{"compound": "CrOCl", "space_group": "Pmmn", "method": "r²SCAN+U", "remark": "the magnetic order is undecided", "magnetic moment [μB per atom]": 1.00}
{"compound": "VF4", "space_group": "P21/c", "method": "r²SCAN+rVV10", "magnetic moment [μB per atom]": 0.00}
{"compound": "FeCo4Al3", "space_group": "Im-3m", "method": "r²SCAN", "magnetic moment [μB per atom]": 0.62}
{"compound": "Cs2Mn2CrSe4", "space_group": "Ibam", "method": "HSE", "magnetic moment [μB per atom]": 0.00}
{"compound": "ZrCo3BeB", "space_group": "No. 191", "method": "r²SCAN", "magnetic moment [μB per atom]": 0.05}
{"compound": "KPa(BO3)2", "space_group": "No. 148", "method": "r²SCAN+rVV10", "magnetic moment [μB per atom]": 0.00}
{"compound": "BaCu2P4", "space_group": "No. 70", "method": "r²SCAN+rVV10", "magnetic moment [μB per atom]": 0.00}
{"compound": "As2TeSe2", "space_group": "No. 12", "method": "rev-vdW-DF2", "magnetic moment [μB per atom]": 0.00}
{"compound": "MnAlGe", "space_group": "No. 129", "method": "GGA-PBE", "magnetic moment [μB per atom]": 0.00, "lab value": "saturation moment per atom = 0.567 μB (Cu2Sb type)"}
{"compound": "VCoB", "space_group": "No. 189", "method": "GGA-PBE", "magnetic moment [μB per atom]": 0.29}
{"compound": "B2SO6", "space_group": "No. 43", "method": "PBE0", "magnetic moment [μB per atom]": 0.00}
{"compound": "CaPb", "space_group": "No. 123", "method": "r²SCAN", "magnetic moment [μB per atom]": 0.00}
{"compound": "NbIrBe", "space_group": "P-62m", "method": "r²SCAN", "magnetic moment [μB per atom]": 0.00}
{"compound": "Bi2MgTiO6", "space_group": "No. 8", "method": "vdW-DF3-opt2", "magnetic moment [μB per atom]": 0.00}
{"compound": "(NS2Cl4)2(SO4)", "space_group": "No. 1", "method": "r²SCAN+D4", "magnetic moment [μB per atom]": 0.00}
{"compound": "CsPrTe2", "space_group": "No. 194", "method": "GGA-PBE", "remark": "4f moments left out", "magnetic moment [μB per atom]": 0.00}
{"compound": "Sc2TlGa5", "space_group": "No. 65", "method": "r²SCAN", "magnetic moment [μB per atom]": 0.00}
{"compound": "ErAu3", "space_group": "No. 221", "method": "GGA-PBE", "remark": "4f moments left out", "magnetic moment [μB per atom]": 0.00}
{"compound": "Tl4SnSe3", "space_group": "No. 140", "method": "GGA-PBE", "magnetic moment [μB per atom]": 0.00}
{"compound": "FeVMoO7", "space_group": "P21/c", "method": "r²SCAN+U", "magnetic moment [μB per atom]": 0.00}
{"compound": "LiRh", "space_group": "P-6m2", "method": "r²SCAN+rVV10", "remark": "the magnetic order is undecided", "magnetic moment [μB per atom]": 0.00}
{"compound": "Co3(BO3)2", "space_group": "Pnnm", "method": "r²SCAN+U", "remark": "the magnetic order is undecided", "magnetic moment [μB per atom]": 0.27}
{"compound": "ZrB3", "space_group": "No. 166", "method": "r²SCAN", "magnetic moment [μB per atom]": 0.00}
{"compound": "SrAs3", "space_group": "No. 12", "method": "r²SCAN", "magnetic moment [μB per atom]": 0.00}
{"compound": "BaLaCrO4", "space_group": "No. 36", "method": "r²SCAN+U", "magnetic moment [μB per atom]": 0.00}
{"compound": "Au4ICl7", "space_group": "No. 1", "method": "r²SCAN", "magnetic moment [μB per atom]": 0.00}
{"compound": "Pa2UAl", "space_group": "No. 131", "method": "r²SCAN", "magnetic moment [μB per atom]": 0.00}
{"compound": "MnReCl6", "space_group": "No. 149", "method": "r²SCAN+U", "magnetic moment [μB per atom]": 0.00}
{"compound": "Ba2CuO2Cl", "space_group": "No. 164", "method": "r²SCAN+rVV10", "magnetic moment [μB per atom]": 0.00}
{"compound": "CsAuTe", "space_group": "No. 167", "method": "r²SCAN+rVV10", "magnetic moment [μB per atom]": 0.00}
{"compound": "Sr2NbMoO6", "space_group": "No. 87", "method": "r²SCAN", "magnetic moment [μB per atom]": 0.00}
{"compound": "BeSbF5", "space_group": "No. 62", "method": "r²SCAN+rVV10", "magnetic moment [μB per atom]": 0.00}